Compound & Case & Functional & Remark & Result \\
\hline
the aqueous conversion of [WO(C6H6O7)(OH)(H2O)] (distorted octahedral, doublet, ligand bound by 1 alcohol OH and 2 carboxyl O, protonated at carboxyl O and coordinated alcohol O) to [W(C6H6O7)(OH)3(H2O)] (octahedral, doublet, ligand bound by 1 alcohol O and 1 carboxyl O, protonated at carboxyl O ×2) & balanced by liquid water; ligand, in any protonation state: citrate & r2SCAN-D4/SMD//B3LYP-D4 with no outer waters & not checked against measurements & ΔG°(25 °C) 2.7 kJ mol⁻¹ \\
the reaction SiCl4* → SiCl3* + Cl* on Si-terminated NbSi2(10-12) precovered with 5.2 I per nm² & 1.53 nm² cell & harmonic transition-state theory on r2SCAN+rVV10//rev-vdW-DF2 & the same calculation in rev-vdW-DF2 missed its lab check on clean surfaces' barriers; the surface itself rearranges; may be too fast, as any rise to the separated fragments isn't counted & log10 of the forward rate constant in s⁻¹ at 200 °C -3.0; log10 of the forward rate constant in s⁻¹ at 300 °C -0.4; log10 of the forward rate constant in s⁻¹ at 400 °C 1.4; log10 of the reactive sticking coefficient at 300 °C, neglecting site blocking by the layer -12.3 \\
HfO2/SiO2 on Si0.75Ge0.25(001) strained to Si & Si atom (bonded to 1 F at 1.63 Å, 1 O at 1.65 Å, 1 Si at 2.35 Å and 1 Ge at 2.43 Å; bonded to the added F; 0.3 Å into the Si0.75Ge0.25 from the Si0.75Ge0.25/SiO2 interface at the channel's upper face) at an O vacancy with added 2 F (charge 0; 0.2 Å into the Si0.75Ge0.25 from the Si0.75Ge0.25/SiO2 interface at the channel's upper face) in a stack & PBEsol ΔSCF on HSE06 geometries & atoms' shifts narrowly missed their lab check; one small model of the interface; the alloy is an ordered stand-in; the frozen core made Si's shifts 12% too large in test molecules & Si 2p chemical shift relative to the same atom in the absence of the defect 0.24 eV; initial-state Si 2p binding energy shift relative to the same atom in the defect-free structure 0.25 eV; contribution of final-state screening to the silicon 2p XPS shift compared with the same atom without the defect -0.01 eV \\
F-43m SiGe containing 3.7×10²⁰ cm⁻³ of Be_Si defects (1.56% of Si sites) & ordered alloy, periodic array of neutral dopants, at the undoped r2SCAN lattice & r²SCAN & the same calculation in HSE06 missed its lab check & SOC-induced change in optical effective mass (undoped host, rigid bands, same hole concentration) 8 % \\